Compound & Space group & lab value & Theory & Remark & Formation energy per atom [eV atom⁻¹] \\
\hline
WTiRuNi & Pmmm & - & LDA & doubtful: it includes the strain energy of another functional's geometry & -0.16 \\
Sc3Au2Zn & P4/mmm & - & HSE06 & - & -0.71 \\
KNaCdSnS4 & I-4 & - & SCAN & - & -0.98 \\
MgAgBi & P4/nmm & - & PBEsol & - & -0.14 \\
AuInSn & P4_2/mmc & - & r2SCAN+D3(BJ)+SOC & - & -0.20 \\
K2LaBiS4 & P2/m & - & SevenNet-l3i5 (machine-learned potential) & - & -1.37 \\
K2TlAsF6 & R3 & - & LDA & - & -2.52 \\
NbWTi2Si4 & Pmm2 & - & r²SCAN & - & -0.31 \\
MgGe2Zn2O5 & R3m & - & HSE06 & - & -1.29 \\
MgZnSeTe & R3m & - & SevenNet-l3i5 (machine-learned potential) & - & -0.83 \\
MoPdZn2 & P4/mmm & - & PET-OMat-S (machine-learned potential) & - & -0.16 \\
tetragonal lanthanum vanadate & - & - & optB88-vdW & - & -3.35 \\
Cu2ZnSnS2Se2 & C2 & - & PBEsol & - & -0.43 \\
TaNbSi2As2 & P4mm & - & r2SCAN+SOC & - & -0.60 \\
Ca2MgPAs & Cmc2_1 & - & PET-OMAD-S (machine-learned potential) & - & -1.08 \\
Y4Te3SeS3 & C2 & - & TM & - & -1.79 \\
Ti3SiC & Pm-3m & - & SG4 & - & -0.68 \\
SnWMoSe6 & Cm & - & rVV10 & - & -0.29 \\
A15 V3Sb & Pm-3n & - & RPA@PBEsol & doubtful: it includes the strain energy of another functional's geometry & -0.32 \\
CaCuNiP2 & I-4m2 & - & PBEsol & - & -0.79 \\
Ca2GeTe2F2 & P-4m2 & - & SCAN+rVV10 & - & -2.25 \\
LaTiAs & P4/nmm & - & PET-MAD-S 1.6 (machine-learned potential) & - & -1.09 \\
tetragonal potassium azide & I4/mcm & formation enthalpy = -0.33 kcal/mol & LDA & doubtful: it includes the strain energy of another functional's geometry & -0.39 \\
CuAg & P4/nmm & - & r2SCAN+D4 & doubtful: it includes the strain energy of another functional's geometry & 0.08 \\